Calculated properties

Q: What does HSE give for a P-for-F substitution in calcium fluoride (space group Fm3̄m) (using elemental reference phases for the atomic chemical potentials) (remark: not checked against measurements)?
A: The most stable charge with Fermi level in mid gap is 2 e and the formation energy with Fermi level at valence band top (charge +2) is 0.35 eV.